Computed values

At the HSE level, an adatom of Fe on free-standing monolayer 2H-MoS2 (remark: such values missed their lab check) shows a transition level above valence band (+2/+1) of -0.45 eV, a transition level below conduction band (+2/+1) of 2.68 eV, a transition level relative to the vacuum level (+2/+1) of -6.83 eV, a transition level above valence band (+1/0) of 1.60 eV, a transition level below conduction band (+1/0) of 0.62 eV and a transition level relative to the vacuum level (+1/0) of -4.78 eV.
At the HSE level, Pd on Y's site in cubic Y2O3 [Ia-3] (on the 8a site with 6 O neighbours at a mean 2.28 Å) (remark: less sure for a partly filled d or f shell; the host's gap may be too narrow) shows a transition level above valence band (-2/-3) of 4.16 eV and a transition level below conduction band (-2/-3) of 1.50 eV.
According to HSE, Na on La's site in hexagonal La2O3 [P-3m1] (remark: r2SCAN misplaces the host's 4f levels; the host's gap may be too narrow) has a transition level above valence band (0/-2) of 1.38 eV and a transition level below conduction band (0/-2) of 3.89 eV.
At the HSE level, Sb on Y's site in rhombohedral YOF [R-3m] (remark: the host's gap may be too narrow) shows a transition level above valence band (+2/0) of 2.47 eV and a transition level below conduction band (+2/0) of 4.16 eV.
At the HISS level, S at a substitutional site (S_Si) in silicon-I (M_tot = 1 μ_B at q = +1, M_tot = 0 μ_B at q = 0) (remark: this method missed its lab check) shows a transition level above valence band (+1/0) of 1.19 eV and a transition level below conduction band (+1/0) of 0.22 eV. As measured, Si (Fd-3m) has a defect level below the conduction band of 0.3 eV (single crystal, for S, S0 level (neutral sulfur), donor, thermal emission activation energy, DLTS Arrhenius plot) and a defect level below the conduction band of 0.37 eV (for S, 300 K, donor).
According to G0W0 from r2SCAN + r2SCAN relaxation energies, a Cu-on-Si substitution (Cu_Si) in zinc-blende GeSi (remark: may be too deep; less sure for a partly filled d or f shell; a charge may not be stable; not converged with the cell's size; not checked against measurements) has a transition level above valence band (-1/-2) of 1.08 eV.
At the dielectric-dependent range-separated hybrid r2SCAN level, V substituting for Se in a free-standing 2H-WSe2 monolayer (remark: such values missed their lab check) shows a transition level above valence band (+1/0) of 0.58 eV, a transition level below conduction band (+1/0) of 2.00 eV, a transition level relative to the vacuum level (+1/0) of -5.19 eV, a transition level above valence band (0/-1) of 1.90 eV, a transition level below conduction band (0/-1) of 0.68 eV and a transition level relative to the vacuum level (0/-1) of -3.87 eV.
At the DD-RSH-CAM level, a F interstitial defect (F_i) in AlIn3As4 [P-43m] (ordered alloy) (remark: a lower state may be missing; spin-orbit coupling matters here, and is left out; this method missed its lab check) shows a transition level above valence band (+1/-1) of 0.22 eV and a transition level below conduction band (+1/-1) of 0.93 eV.
At the r²SCAN level, a defect pair of a Mg-on-Hf substitution and a H interstitial defect (Mg_Hf–H_i) in polar orthorhombic hafnium oxide [Pca2_1] (global-minimum configuration found for each charge state) (remark: the pair may not be bound; not checked against measurements) shows a transition level above valence band (-1/-3) of 3.68 eV, a pressure coefficient of the transition level's height above the valence band (-1/-3) of 15 meV/GPa and a pressure coefficient of the transition level's depth below the conduction band (-1/-3) of -4 meV/GPa.
According to G0W0 from r2SCAN + r2SCAN relaxation energies, a Br-on-N substitution (Br_N) in alpha-silicon nitride (Wyckoff position 6c, coordinated by 3 Si at an average distance of 1.73 Å) (remark: a charge may not be stable; an unsure finite-size correction; the carriers may be the host's own; the host's gap may be too narrow; not converged with the cell's size; not checked against measurements) has a transition level above valence band (-2/-3) of 6.34 eV.
At the HSE level, a Zn-on-Ge substitution (Zn_Ge) in rutile germanium dioxide (global-minimum configuration found for each charge state) (remark: not checked against measurements) shows a transition level above valence band (-1/-2) of 1.03 eV, a pressure coefficient of the transition level's height above the valence band (-1/-2) of 15 meV/GPa and a pressure coefficient of the transition level's depth below the conduction band (-1/-2) of 38 meV/GPa.
At the DD-RSH-CAM level, a Ca-on-Sn substitution (Ca_Sn) in zinc orthostannate [P4_122] (remark: the carriers may be the host's own; a charge may not be stable; the host's gap may be too wide) shows a transition level above valence band (+2/+1) of 1.27 eV and a transition level below conduction band (+2/+1) of 3.51 eV.
At the HSE level, Zr on Al's site in α-AlF3 [R-3c] (remark: less sure for a partly filled d or f shell; a charge may not be stable; the host's gap may be too narrow; this method missed its lab check) shows a transition level above valence band (-1/-2) of 10.53 eV and a transition level below conduction band (-1/-2) of 0.01 eV.
According to r2SCAN+rVV10+SOC, Ga on S's site in free-standing monolayer GaS (remark: the same atoms are lower as another defect; such values missed their lab check) has a transition level above valence band (+2/+1) of -0.51 eV, a transition level below conduction band (+2/+1) of 3.32 eV, a transition level relative to the vacuum level (+2/+1) of -7.00 eV, a transition level above valence band (+1/0) of 0.52 eV, a transition level below conduction band (+1/0) of 2.29 eV and a transition level relative to the vacuum level (+1/0) of -5.97 eV.
According to DD-RSH-CAM, a Si interstitial defect (Si_i) in zinc-blende ZnTe (remark: a lower state may be missing; spin-orbit coupling matters here, and is left out; this method missed its lab check) has a transition level above valence band (+2/0) of 1.42 eV and a transition level below conduction band (+2/0) of 1.39 eV.
At the r2SCAN+rVV10 level, Ni replacing one Pd atom in isolated 1L pentagonal PdS2 (remark: such values missed their lab check) shows a transition level above valence band (0/-1) of 1.83 eV, a transition level below conduction band (0/-1) of -0.39 eV and a transition level relative to the vacuum level (0/-1) of -3.92 eV.
At the DD-RSH-CAM level, a Cr interstitial defect (Cr_i) in tungstenite (tungsten disulfide) [P6_3/mmc] (remark: a lower state may be missing; a less sure level; may be too deep; less sure for a partly filled d or f shell; this method missed its lab check) shows a transition level above valence band (+1/0) of 1.50 eV and a transition level below conduction band (+1/0) of 0.12 eV.
At the r²SCAN level, an extra Ru atom in amorphous SiOCN with 11% H (mean over cells' lowest sites) (remark: not checked against measurements; the glass is a bond-switching model; inside a band) shows a transition level above valence band (+3/+2) of -0.78 eV.
At the HSE level, interstitial C in B-Nb2O5 [C2/c] (remark: a lower state may be missing; the host's gap is unsure; this method missed its lab check) shows a transition level above valence band (+4/+3) of 3.40 eV, a transition level below conduction band (+4/+3) of 0.77 eV, a transition level above valence band (+3/0) of 3.63 eV and a transition level below conduction band (+3/0) of 0.54 eV.
At the HSE level, interstitial Zn in B4C [Cm] (remark: a lower state may be missing; the host's gap may be too narrow; this method missed its lab check) shows a transition level above valence band (+2/0) of 2.26 eV, a transition level below conduction band (+2/0) of 1.54 eV, a transition level above valence band (0/-2) of 3.12 eV and a transition level below conduction band (0/-2) of 0.68 eV.
At the HSE level, an As-on-Al substitution (As_Al) in Al7InN8 [Cm] (ordered alloy, Wyckoff position 2a, coordinated by 4 N at an average distance of 1.91 Å) (remark: the host's gap may be too narrow) shows a transition level above valence band (+2/0) of 2.83 eV and a transition level below conduction band (+2/0) of 1.72 eV.
At the r2SCAN+rVV10 level, Zn_Sn in free-standing monolayer 1T-SnSe2 (remark: one charge is never the lowest in HSE06 (negative U); such values missed their lab check) shows a transition level above valence band (0/-1) of 1.10 eV, a transition level below conduction band (0/-1) of 0.01 eV, a transition level relative to the vacuum level (0/-1) of -5.24 eV, a transition level above valence band (-1/-2) of 1.30 eV, a transition level below conduction band (-1/-2) of -0.20 eV and a transition level relative to the vacuum level (-1/-2) of -5.03 eV.
According to DD-RSH-CAM, interstitial Si in HfZrO4 [P21] (an ordered alloy) (remark: a lower state may be missing; this method missed its lab check) has a transition level above valence band (+4/+2) of 4.86 eV, a transition level below conduction band (+4/+2) of 1.88 eV, a transition level above valence band (0/-2) of 5.52 eV, a transition level below conduction band (0/-2) of 1.22 eV, a transition level above valence band (-2/-4) of 5.79 eV and a transition level below conduction band (-2/-4) of 0.95 eV.
At the HSE level, nitrogen substituting for oxygen in amorphous indium gallium oxide with In:Ga = 1:1 (average of 7 substituted O sites with 1 In and 2 Ga neighbors) (remark: a learned potential made the glass; not checked against measurements, and a related check on crystals missed) shows a transition level above valence band (+1/-1) of 2.00 eV.